First-principles data

| crystal | system | functional | remark | result |
|---|---|---|---|---|
| amorphous multicomponent oxide with In, Ga and Zn cations in a mole ratio of 1:2:1 | Ga atom (bonded to 4 O; 3.20 Å from the defect) at an O vacancy with one H 3.3 Å away (charge -1; as H on metal; the missing O was bonded to 2 Ga and 1 Zn; the metals nearest to the vacant site are In at 1.5 Å, Ga at 1.8 Å, Zn at 2.1 Å, In at 3.2 Å and Ga at 3.3 Å) | LAK on r2SCAN geometries | such values missed their lab check; a learned potential made the glass; metals trap two of the electrons, and in HSE06 such forms are almost never as stable as charge +1 | gallium-71 quadrupolar coupling C_Q 9.6 MHz |
| amorphous In-Ga-Zn oxide (In:Ga:Zn = 2:3:1) | Ga atom (neighbours O at 1.84, 1.84 and 1.86 Å; H at 1.67 Å; nearest metal Ga at 3.01 Å; 1.67 Å from the defect) at interstitial H (charge -1; as H on metal; nearest metals Ga at 1.7 Å, Zn at 1.7 Å, Ga at 2.5 Å, In at 3.5 Å and In at 3.6 Å) | LAK on r2SCAN geometries | such values missed their lab check; a learned potential made the glass; usually not the lowest form at this charge; includes a lasting rearrangement of the glass | gallium-71 quadrupolar coupling C_Q -21.2 MHz; electric-field-gradient (EFG) asymmetry η 0.72 |
| amorphous Ga2O3 | Ga atom (bonded to 4 O at 1.82 to 1.91 Å), defect-free, quenched sample 8 | r2SCAN with semicore states | such values missed their lab check; a learned potential made the glass | gallium-71 quadrupolar coupling C_Q 27.4 MHz |
| amorphous In-Ga-Zn oxide (In:Ga:Zn = 1:4:1) | Ga atom (bonded to 4 O at 1.80 to 1.84 Å), defect-free, quenched sample 4 | LAK on r2SCAN geometries | such values missed their lab check; a learned potential made the glass | gallium-71 quadrupolar coupling C_Q 12.2 MHz |
| amorphous Ga-Zn oxide (Ga:Zn = 5:1) | Ga atom (bonded to 4 O; 2.68 Å from the defect) at an O vacancy (charge +2; the missing O was bonded to 3 Ga; nearest metals Ga at 2.0 Å, Ga at 2.1 Å, Ga at 2.7 Å, Ga at 2.7 Å and Zn at 3.2 Å) | HSE06 on r2SCAN geometries | such values missed their lab check; a learned potential made the glass | gallium-71 quadrupolar coupling C_Q 13.7 MHz |
| amorphous In-Ga oxide (In:Ga = 1:2) | Ga atom (bonded to 4 O; 2.54 Å from the defect) at an O vacancy (charge 0; the missing O was bonded to 1 In and 2 Ga; nearest metals Ga at 1.5 Å, In at 1.5 Å, Ga at 2.5 Å, Ga at 3.3 Å and In at 3.4 Å) | r2SCAN | such values missed their lab check; a learned potential made the glass | gallium-71 quadrupolar coupling C_Q 31.2 MHz; electric-field-gradient (EFG) asymmetry η 0.26 |
| amorphous In-Ga oxide (In:Ga = 2:1) | Ga atom (bonded to 4 O; to 5 O without the defect; 3.18 Å from the defect) at an O vacancy holding one H (charge -1; as H on metal; the missing O was bonded to 1 In and 2 Ga; nearest metals In at 1.7 Å, Ga at 1.9 Å, Ga at 2.4 Å, In at 3.2 Å and Ga at 3.4 Å) | r2SCAN | such values missed their lab check; a learned potential made the glass; it may ionize in a larger cell; metals trap two of the electrons, and in HSE06 such forms are almost never as stable as charge +1; the sign means little, as η is near 1 | gallium-71 quadrupolar coupling C_Q -18.8 MHz; electric-field-gradient (EFG) asymmetry η 0.94 |
| non-crystalline In-Ga oxide of metal composition In:Ga = 1:5 | Ga atom (bonded to 5 O; 3.42 Å from the defect) at an O vacancy with two H 3.9 and 4.1 Å away (charge 0; as two H on metals; the missing O was bonded to 3 Ga; the metals nearest to the vacant site are Ga at 2.1 Å, Ga at 2.1 Å, Ga at 2.8 Å, Ga at 2.9 Å and Ga at 2.9 Å) | HSE06 on r2SCAN geometries | such values missed their lab check; a learned potential made the glass; includes a lasting rearrangement of the glass | gallium-71 quadrupolar coupling C_Q -13.8 MHz |
| amorphous Ga-Zn oxide (Ga:Zn = 2:1) | Ga atom (bonded to 5 O; to 4 O without the defect; 3.58 Å from the defect) at an O vacancy (charge +2; the missing O was bonded to 2 Ga and 1 Zn; nearest metals Ga at 1.9 Å, Ga at 2.2 Å, Zn at 2.5 Å, Ga at 3.4 Å and Ga at 3.5 Å) | r2SCAN | such values missed their lab check; a learned potential made the glass | gallium-71 quadrupolar coupling C_Q -16.1 MHz; electric-field-gradient (EFG) asymmetry η 0.75 |
| amorphous multicomponent oxide with In, Ga and Zn cations in a mole ratio of 3:2:1 | Ga atom (bonded to 5 O; 2.69 Å from the defect) at interstitial H (charge +1; as a hydroxyl; nearest metals Ga at 2.4 Å, In at 2.6 Å, Ga at 2.7 Å, Ga at 2.7 Å and In at 3.2 Å) | LAK on r2SCAN geometries | such values missed their lab check; a learned potential made the glass | gallium-71 quadrupolar coupling C_Q 16.7 MHz |
| amorphous multicomponent oxide with In, Ga and Zn cations in a mole ratio of 3:1:1 | Ga atom (bonded to 4 O; 3.86 Å from the defect) at an O vacancy with one H 2.8 Å away (charge -1; as H on metal; the missing O was bonded to 3 In and 1 Ga; the metals nearest to the vacant site are Ga at 1.4 Å, In at 2.0 Å, In at 2.5 Å, In at 3.6 Å and Ga at 3.9 Å) | LAK on r2SCAN geometries | such values missed their lab check; a learned potential made the glass; metals trap two of the electrons, and in HSE06 such forms are almost never as stable as charge +1 | gallium-71 quadrupolar coupling C_Q 9.3 MHz |
| non-crystalline Ga-Zn oxide of metal composition Ga:Zn = 1:1 | Ga atom (bonded to 4 O at 1.81 to 1.88 Å) (the lower in coupling of 2 such), non-defective cell, melt-quench realization 5 | LAK on r2SCAN geometries | such values missed their lab check; a learned potential made the glass | gallium-71 quadrupolar coupling C_Q -9.4 MHz |
| amorphous In-Ga-Zn oxide (In:Ga:Zn = 1:1:2) | Ga atom (bonded to 4 O; 3.70 Å from the defect) at an O vacancy with one H 4.8 Å away (charge -1; as H on metal; the missing O was bonded to 1 In and 2 Zn; the metals nearest to the vacant site are In at 1.4 Å, Zn at 2.0 Å, Zn at 2.5 Å, Zn at 3.1 Å and Zn at 3.3 Å) | r2SCAN | such values missed their lab check; a learned potential made the glass; metals trap two of the electrons, and in HSE06 such forms are almost never as stable as charge +1 | gallium-71 quadrupolar coupling C_Q 31.6 MHz; electric-field-gradient (EFG) asymmetry η 0.51 |
| non-crystalline In-Ga oxide of metal composition In:Ga = 1:1 | Ga atom (with a share of the trapped electrons; neighbours O at 1.91, 1.92 and 1.94 Å; nearest metal In at 2.69 Å; 1.72 Å from the defect) at an O vacancy holding one H (charge -1; as H on metal; the missing O was bonded to 3 In and 1 Ga; nearest metals In at 1.6 Å, Ga at 1.7 Å, In at 2.4 Å, In at 2.4 Å and Ga at 3.6 Å) | r2SCAN | such values missed their lab check; a learned potential made the glass; metals trap two of the electrons, and in HSE06 such forms are almost never as stable as charge +1 | gallium-71 quadrupolar coupling C_Q -15.5 MHz; electric-field-gradient (EFG) asymmetry η 0.77 |
| amorphous phase of InGaZnO4 (270 K/ps quench) | Ga atom (bonded to 4 O; 2.69 Å from the defect) at an O vacancy with one H 3.0 Å away (charge -1; as H on metal; the missing O was bonded to 1 In, 1 Ga and 1 Zn; the metals nearest to the vacant site are Zn at 1.6 Å, In at 2.0 Å, Ga at 2.5 Å, Zn at 3.1 Å and Zn at 3.5 Å) | r2SCAN | such values missed their lab check; a learned potential made the glass; it may ionize in a larger cell; metals trap two of the electrons, and in HSE06 such forms are almost never as stable as charge +1; includes a lasting rearrangement of the glass | gallium-71 quadrupolar coupling C_Q -15.8 MHz; electric-field-gradient (EFG) asymmetry η 0.83 |
| amorphous multicomponent oxide with In, Ga and Zn cations in a mole ratio of 2:1:3 | Ga atom (bonded to 4 O; 2.84 Å from the defect) at interstitial H (charge +1; as a hydroxyl; nearest metals Ga at 2.5 Å, In at 2.5 Å, Ga at 2.8 Å, Zn at 2.9 Å and In at 2.9 Å) | HSE06 on r2SCAN geometries | such values missed their lab check; a learned potential made the glass | gallium-71 quadrupolar coupling C_Q -12.2 MHz |
| amorphous multicomponent oxide with In, Ga and Zn cations in a mole ratio of 1:1:4 | Ga atom (bonded to 4 O; 3.81 Å from the defect) at an O vacancy (charge +2; the missing O was bonded to 1 Ga and 2 Zn; nearest metals Zn at 2.1 Å, Zn at 2.3 Å, Ga at 2.9 Å, Zn at 3.1 Å and Zn at 3.2 Å) | LAK on r2SCAN geometries | such values missed their lab check; a learned potential made the glass | gallium-71 quadrupolar coupling C_Q -13.1 MHz |
| amorphous In-Ga oxide (In:Ga = 3:1) | Ga atom (bonded to 4 O; 3.80 Å from the defect) at an O vacancy holding one H (charge +1; as H on metal; the missing O was bonded to 2 In and 2 Ga; nearest metals Ga at 1.9 Å, In at 2.3 Å, Ga at 2.4 Å, In at 2.5 Å and Ga at 3.4 Å) | r2SCAN | such values missed their lab check; a learned potential made the glass; the structure isn't a minimum in HSE06; includes a lasting rearrangement of the glass | gallium-71 quadrupolar coupling C_Q -11.5 MHz; electric-field-gradient (EFG) asymmetry η 0.68 |
| non-crystalline Ga-Zn oxide of metal composition Ga:Zn = 1:2 | Ga atom (bonded to 4 O; 3.72 Å from the defect) at an O vacancy (charge 0; the missing O was bonded to 4 Zn; nearest metals Zn at 1.4 Å, Zn at 1.4 Å, Zn at 1.7 Å, Zn at 3.1 Å and Zn at 3.4 Å) | HSE06 on r2SCAN geometries | such values missed their lab check; a learned potential made the glass | gallium-71 quadrupolar coupling C_Q 19.9 MHz |
| amorphous In-Ga-Zn oxide (In:Ga:Zn = 10:1:1) | Ga atom (bonded to 5 O; to 4 O without the defect; 3.36 Å from the defect) at interstitial H (charge -1; as a hydroxyl; nearest metals Zn at 2.5 Å, In at 2.6 Å, In at 2.8 Å, In at 2.9 Å and In at 3.3 Å) | HSE06 on r2SCAN geometries | such values missed their lab check; a learned potential made the glass; it may ionize in a larger cell; metals trap two of the electrons, and in HSE06 such forms are almost never as stable as charge +1 | gallium-71 quadrupolar coupling C_Q -12.5 MHz |